{"compound": "CaSr2P2", "space_group": "#72", "system": "carbon substituting for phosphorus", "method": "r2SCAN+rVV10 with HSE06 band edges", "FWHM at 300 K of the luminescence from hole capture by a centre of charge -1 [eV]": 0.35}